SrRu3O9 (P21/m, #11)
functional: DFT (r2SCAN)
maximum atomic magnetic moment μ_max: 1.02 Bohr magnetons
magnetisation μ_0M: 0.00 T
Fermi-level spin polarization magnitude: 0.00 %

A15 Ta3Sn, (211) facet
functional: DFT (r2SCAN)
workfunction: 4.01 eV

Bi2TiO5 (Cmc21)
functional: PET-MAD corrected by r²SCAN, by heating in classical dynamics
lowest temperature at which the thermally averaged structure changes symmetry on heating in MD with a DFT-corrected force field: 1088 K

Fe2Be (I4/mcm, #140), (310) facet
functional: DFT (r2SCAN)
E_surf: 2.59 J/m2

Sc3Ni8Ag (R3m, #160)
functional: r²SCAN, at 300 K with vibrations
V(300 K) from r2SCAN with phonon contributions: 13.32 Å³/atom

Ba3Sr3Bi2N2 (P63/mmc, #194)
functional: hybrid DFT (HSE06)
calculated direct band gap: 1.31 eV
crystallographic density D_x: 5.96 g/cm3
ΔE vs. competing phases: 11 meV atom⁻¹

YTiB4 (P6/mmm, #191)
functional: DFT (r2SCAN)
formation energy per atom: -0.84 eV atom⁻¹

wolframite-type scandium niobate
functional: the RPA on the bulk modulus (on r²SCAN's orbitals)
B_0 (RPA): 186 GPa

MgAlH5 (C2221, #20)
functional: DFT (r2SCAN)
mean atomic volume: 8.9 Å³/atom

LaAsP4 (P21/m, #11)
functional: HSE06, with r²SCAN's spin-orbit correction
calculated bandgap of the PV cell absorber: 0.61 eV

CaSb2Te4 (P-1, #2)
functional: r²SCAN+rVV10
formation energy per atom: -0.61 eV atom⁻¹

MgFeGe2O6 (C2/c, #15)
functional: r²SCAN+U
maximum atomic magnetic moment μ_max: 3.46 Bohr magnetons
magnetisation μ_0M: 0.00 T
E(lowest non-FM order) − E(FM): -2 meV per magnetic atom

Y3NTe3 (P21/c, #14)
functional: diffusion Monte Carlo on cohesion (with LDA's fixed nodes, against r²SCAN+rVV10)
change in cohesive energy on going from DFT to diffusion QMC: 0.01 eV atom⁻¹

BaTiN2 (P4/nmm, #129)
functional: DFT (r2SCAN)
energy release (−ΔE) on reactive uptake of O2: 7.39 eV per molecule
O2 mass uptake (step 1): 15.0 %

Hf2MoO6 (Pbcn, #60)
functional: hybrid DFT (HSE06)
maximum atomic magnetic moment μ_max: 1.09 Bohr magnetons
magnetisation μ_0M: 0.22 T
E(lowest non-FM order) − E(FM): 0.0 meV per magnetic atom

Ca4Rh7Bi6 (Im-3m, #229)
functional: DFT (r2SCAN)
net spin moment: 0.00 μB per atom